rhombohedral CdZn<sub>4</sub>S<sub>5</sub> in R3m by PET-OMAD-S+D3(BJ) (machine-learned potential) → wavenumber of the lowest-lying optical phonon at the Brillouin zone centre (negative if imaginary) 37.10 cm⁻¹
monoclinic In<sub>2</sub>GaAl<sub>2</sub>P<sub>5</sub> in Cm, neutral native Al interstitial (Al<sub>i</sub>), 30-atom supercell, referenced to the pure elements by PET-OMat-S (machine-learned potential) → energy of formation 2.81 eV
monoclinic Si<sub>8</sub>Ge<sub>7</sub>S in Cm, mid pair by CHGNet 0.3.0 (machine-learned potential) (remark: doubtful: it relaxed to a cell whose proportions differ from the given one's by over 8%) → energy of the pair relative to the two isolated defects -0.005 eV
(10-10)-oriented trigonal Ca<sub>2</sub>PbF<sub>6</sub> surface in P-3m1, thickness t = 13.9 Å by PBE → E<sub>vac</sub> − E<sub>CBM</sub> 1.94 eV